Simulation summary

* HiPr-amd adsorbed on Al/Ni-terminated NiAl(110), HiPr-amd: N,N'-diisopropylacetamidine: rev-vdW-DF2 (remark: this method missed its lab check) adsorption energy (negative if bound) -1.40 eV, formation energy (against CH4(g), NH3(g) and H2(g)) 5.29 eV
* BF3 on clean CoSi2(111) with a Si-Co-Si trilayer termination, coverage 0.91 per nm², intact: vdW-DF2 (remark: not checked against measurements; at best metastable, as a reacted form is lower in r2SCAN+rVV10) adsorption energy (negative if bound) -0.21 eV
* GaMe3 adsorbed on bare wurtzite ZnO(10-10), coverage 0.75 per nm², intact: RPBE-D3//r²SCAN+rVV10 (remark: not checked against measurements; partly dissociated, with a bond stretched by over 18%) adsorption energy (negative if bound) -1.64 eV
* adsorbed CF2 on a fluorinated monoclinic ZrO2 (-111) surface carrying 18.0 F atoms per nm², coverage 0.75 per nm², intact: ωB97M-V//r²SCAN+rVV10 (remark: not checked against measurements; the surface is metastable, as it has a lower form) adsorption energy (negative if bound) -0.87 eV
* SiMe4 adsorbed on a free monolayer of MoS2, coverage 0.72 per nm², intact: rev-vdW-DF2//r²SCAN+rVV10 (remark: not checked against measurements) adsorption energy (negative if bound) -0.34 eV
* HNMe2 adsorbed on hydroxylated bixbyite In2O3(111), with 3.4 bridging OH per nm², coverage 0.56 per nm², intact: HSE06-D3//r²SCAN+rVV10 (remark: not checked against measurements) adsorption energy (negative if bound) -1.34 eV
* Hf(OiPr)4 adsorbed on Si(100)-(2×1), with one Cl on each dimer atom, coverage 0.42 per nm², intact: ωB97M-V//r²SCAN+rVV10 (remark: not checked against measurements; counts from the monomer, though the vapour can be largely dimers) adsorption energy (negative if bound) -0.91 eV
* H2S adsorption complex on Si0.5Ge0.5(100)-(2x1) at an chlorine coverage of one atom per dimer atom, coverage 0.82 per nm², intact: ωB97M-V//r²SCAN+rVV10 (remark: not checked against measurements; one random arrangement of the alloy) adsorption energy (negative if bound) -0.17 eV
* cyclo[CH(CH3)CH2CH2CH2CH2CH2] adsorbed on Mo(110): RPBE//rev-vdW-DF2 (remark: the same calculation in rev-vdW-DF2 missed its lab check) adsorption energy (negative if bound) 0.38 eV, formation energy (against CH4(g) and H2(g)) 5.84 eV
* InMe3 adsorbed on Ru(0001), with a full layer of H in fcc hollows, coverage 0.99 per nm², intact: r²SCAN+rVV10 (remark: not checked against measurements) adsorption energy (negative if bound) -0.73 eV
* acetylacetone (enol) adsorbed on α-cristobalite SiO2(101) with 4.9 single silanols per nm², coverage 0.61 per nm², intact: RPA@PBEsol//r²SCAN+rVV10 (remark: the same calculation in CCSD(T)-corrected RPA+rSE missed its lab check) adsorption energy (negative if bound) -0.83 eV
* HF adsorbed on AlN(0001), with NH2 on three in four of the top Al atoms and NH3 on the rest, coverage 1.00 per nm², intact: RPA+rSE@PBEsol//r²SCAN+rVV10 (remark: not checked against measurements; the slab has an unscreened polarization field; at best metastable, as a reacted form is lower in r2SCAN+rVV10) adsorption energy (negative if bound) -0.38 eV
* CH3I* on W(110): RPBE//rev-vdW-DF2 (remark: the same calculation in rev-vdW-DF2 missed its lab check) adsorption energy (negative if bound) -0.53 eV, formation energy (against CH4(g), HI(g) and H2(g)) 0.20 eV
* adsorbed Si3H8 on tetragonal MoSi2(112) (Si termination, Si precoverage 16.9 nm⁻²), 1.24 nm² cell: optB88-vdW//rev-vdW-DF2 (remark: the same calculation in rev-vdW-DF2 missed its lab check on clean surfaces; the surface itself rearranges; the layer rearranges into a lower form than its reference; the layer has a lower arrangement that the search missed) adsorption energy (negative if bound) -0.74 eV, change in adsorption energy from the clean surface (positive if weaker) -0.09 eV
* H2O on the bare (110) surface of rutile TiO2, coverage 0.87 per nm², intact: r²SCAN+rVV10 (remark: depends on the slab's thickness) adsorption energy (negative if bound) -1.13 eV
* Al(CH3)2F adsorbed on the Al/Rh-terminated RhAl(110) surface: r²SCAN+rVV10//rev-vdW-DF2 (remark: the same calculation in rev-vdW-DF2 missed its lab check) adsorption energy (negative if bound) -2.01 eV, formation energy (against Al(s), CH4(g), HF(g) and H2(g)) -2.00 eV